| Crystal | Space group | Case | Functional | Remark | Result |
|---|---|---|---|---|---|
| IrPtNi4Al6 | P1, #1 | mercury on the aluminum site (HgAl) (site 4 of 6), 1 of 18 replaced | r2SCAN meta-GGA | - | unit-cell parameter a 2.921 Å; lattice parameter b 6.551 Å; c lattice constant 8.352 Å; doped-site bond distance d_avg, averaged over the 13 nearest neighbours 2.777 Å; volumetric strain based on volume per atom 1.732 % |
| Hf2GeSiO8 | Cmm2 | Er substituting for Hf (site 1 of 2), 1 in 8 | DFT (PBEsol) | - | unit-cell parameter a 6.447 Å; lattice parameter b 6.470 Å; c lattice constant 6.076 Å; doped-site bond distance d_avg, averaged over the 6 nearest neighbours 2.135 Å; volumetric strain based on volume per atom 0.667 % |
| La2Au3Al4Ge | C222 | - | r2SCAN meta-GGA | - | unit-cell parameter a 6.292 Å; lattice parameter b 6.322 Å; c lattice constant 10.40 Å |
| Sr3IrN3 | P63/m, #176 | - | r2SCAN meta-GGA | - | unit-cell parameter a 7.685 Å; c lattice constant 5.297 Å; crystallographic density Dx 6.094 g cm⁻³; average distance from each atom to its closest neighbor 2.215 Å; separation of the closest pair of atoms 1.890 Å |
| MnNiN2 | I-42d, #122 | platinum on the nickel site (PtNi), 1 of 8 replaced | r2SCAN meta-GGA | - | unit-cell parameter a 4.305 Å; c lattice constant 8.467 Å; doped-site bond distance d_avg, averaged over the 4 nearest neighbours 2.056 Å; volumetric strain based on volume per atom 1.825 % |
| NbOCl2Br | C2, #5 | sulfur on the bromine site (SBr), 1 of 6 replaced | r2SCAN+D3(BJ) | - | unit-cell parameter a 12.70 Å; lattice parameter b 3.890 Å; c lattice constant 10.99 Å; average distance from the dopant site to its nearest neighbor 2.334 Å; volumetric strain based on volume per atom -0.285 % |
| Ag3Zn3Al | P63/m, #176 | - | r2SCAN meta-GGA | - | unit-cell parameter a 7.486 Å; c lattice constant 4.476 Å; crystallographic density Dx 8.358 g cm⁻³; average distance from each atom to its closest neighbor 2.751 Å; separation of the closest pair of atoms 2.744 Å |
| LaRh2CoGa4 | R-3m, #166 | - | r2SCAN meta-GGA | - | unit-cell parameter a 4.174 Å; c lattice constant 26.73 Å; crystallographic density Dx 8.431 g cm⁻³; average distance from each atom to its closest neighbor 2.579 Å; separation of the closest pair of atoms 2.462 Å |
| Ni3AuSb8 | R-3, #148 | - | r2SCAN meta-GGA | - | unit-cell parameter a 9.036 Å; c lattice constant 11.00 Å; crystallographic density Dx 8.628 g cm⁻³; average distance from each atom to its closest neighbor 2.596 Å; separation of the closest pair of atoms 2.566 Å |
| Pd5Zn2Si | Pbam, #55 | indium on the zinc site (InZn), 1 of 8 replaced | r2SCAN meta-GGA | - | unit-cell parameter a 5.467 Å; lattice parameter b 10.39 Å; c lattice constant 4.032 Å; doped-site bond distance d_avg, averaged over the 10 nearest neighbours 2.744 Å; volumetric strain based on volume per atom 1.674 % |
| PdNi2Si3 | P4mm, #99 | aluminum on the silicon site (AlSi) (site 1 of 6), 1 of 24 replaced | r2SCAN meta-GGA | - | unit-cell parameter a 3.194 Å; c lattice constant 14.52 Å; doped-site bond distance d_avg, averaged over the 10 nearest neighbours 2.592 Å; volumetric strain based on volume per atom 0.120 % |
| ZrNiSi | I4/mmm | - | r2SCAN meta-GGA | - | unit-cell parameter a 3.737 Å; c lattice constant 12.96 Å; crystallographic density Dx 6.536 g cm⁻³; average distance from each atom to its closest neighbor 2.489 Å; separation of the closest pair of atoms 2.360 Å |
| ordered InSe0.125S0.875 | Pm, #6 | bromine on the sulfur site (BrS) (site 1 of 7), 1 of 14 replaced | r2SCAN meta-GGA | - | unit-cell parameter a 4.628 Å; lattice parameter b 3.998 Å; c lattice constant 21.86 Å; doped-site bond distance d_avg, averaged over the 3 nearest neighbours 2.893 Å; volumetric strain based on volume per atom 0.233 % |
| TaMo3CN3 | P3m1, #156 | silicon on the carbon site (SiC), 1 of 4 replaced | r2SCAN meta-GGA | - | unit-cell parameter a 2.911 Å; c lattice constant 11.61 Å; doped-site bond distance d_avg, averaged over the 6 nearest neighbours 2.352 Å; volumetric strain based on volume per atom 3.152 % |
| ordered W0.5Mo0.5S0.75Te1.25 | P3m1, #156 | - | r2SCAN+rVV10 | - | unit-cell parameter a 3.396 Å; c lattice constant 27.09 Å |
| LaYRh2Ge4 | C2/m | Si substituting for Ge (site 2 of 3), 1 in 16 | r2SCAN meta-GGA | doubtful: a label or description may not fit the structure that was computed | unit-cell parameter a 16.66 Å |
| Au3InGaSb | P21/m | - | r2SCAN meta-GGA | - | unit-cell parameter a 7.750 Å; lattice parameter b 3.874 Å; c lattice constant 8.266 Å; crystallographic density Dx 12.03 g cm⁻³; average distance from each atom to its closest neighbor 2.725 Å; conventional unit cell angle β 93.87 ° |
| Ba3PAs | Cmmm, #65 | - | r2SCAN meta-GGA | - | unit-cell parameter a 10.77 Å; lattice parameter b 15.87 Å; c lattice constant 4.567 Å |
| Si4C3Ge | Pmn21, #31 | - | r2SCAN meta-GGA | - | unit-cell parameter a 3.202 Å; lattice parameter b 5.782 Å; c lattice constant 10.81 Å |
| MgLaSc2Pd4 | R-3m, #166 | hafnium on the scandium site (HfSc), 1 of 8 replaced | r2SCAN meta-GGA | - | unit-cell parameter a 4.559 Å; c lattice constant 26.47 Å; doped-site bond distance d_avg, averaged over the 7 nearest neighbours 2.746 Å; volumetric strain based on volume per atom 0.194 % |
| ZrPt2S2Se4 | Cm, #8 | - | r2SCAN+D3(BJ) | - | unit-cell parameter a 18.36 Å; lattice parameter b 3.681 Å; c lattice constant 5.824 Å; conventional unit cell angle β 91.19 ° |
| LaPdSi | P213, #198 | barium on the lanthanum site (BaLa), 25% Ba substitution | r2SCAN meta-GGA | - | unit-cell parameter a 6.518 Å; doped-site bond distance d_avg, averaged over the 20 nearest neighbours 3.669 Å; volumetric strain based on volume per atom 2.276 % |
| Mn3Co4Si | I4/mmm | Ti substituting for Mn (site 1 of 2), 1 in 12 | DFT (PBEsol) | - | unit-cell parameter a 3.969 Å; c lattice constant 11.21 Å; doped-site bond distance d_avg, averaged over the 8 nearest neighbours 2.435 Å; volumetric strain based on volume per atom 0.965 % |
| BaSr2O3 | Immm, #71 | - | HSE06 hybrid DFT | - | unit-cell parameter a 3.721 Å; lattice parameter b 5.293 Å; c lattice constant 11.24 Å; crystallographic density Dx 5.406 g cm⁻³; average distance from each atom to its closest neighbor 2.575 Å; separation of the closest pair of atoms 2.539 Å |